DFT results

At the DFT-r2SCAN level, GeSb<sub>3</sub> (space group R-3m) shows a N(E) within ~0.2 eV of E<sub>F</sub> of 0.374 states/eV per atom. According to DFT-PBEsol, Ca<sub>2</sub>IrZnC (space group P4/mmm) (at 10 GPa) has a N(E) within ~0.2 eV of E<sub>F</sub> of 0.448 states/eV per atom. At the SCAN level, TiNiCu<sub>2</sub> (space group P4/nmm) shows a N(E) within ~0.2 eV of E<sub>F</sub> of 0.437 states/eV per atom. According to DFT-HSE06, YGe<sub>2</sub> (space group I4<sub>1</sub>/amd) (biaxially strained by -2% in the (001) plane) has a N(E) within ~0.2 eV of E<sub>F</sub> of 0.321 states/eV per atom, an E(ε) − E(0) of 8.709 meV/atom and a mean biaxial stress (tension positive) of -3.281 GPa.